crystal & case & method & result \\
\hline
gas-phase reaction HfCl4(NMe3) → HfCl4 + NMe3 & - & PBE0-D3(BJ) & r(Hf-N), leaving ligand, reactant geometry 2.473 Å; total Wiberg-Mayer bond order to the dissociating ligand 0.30; compliance-based force constant of the bond that breaks 70 N/m; sum of Bader atomic charges over the leaving ligand in the reactant 0.07 e; bond snapping energy (electronic, unrelaxed fragments) 154 kJ/mol \\
the intermediate in the aqueous oxidation of the Ge-Ge bond of GeH2F-GeH3 (a cluster model of germanium) by H2O2 & 3 further explicit waters, etchant at 1 mol/L, multistep oxidation; at this point: adduct & B3LYP-D4/C-PCM & Ge–Ge(leaving group) distance 2.441 Å; d(Ge–O) of the new bond 2.023 Å; angle of the new bond relative to the bond to the leaving group 89 deg \\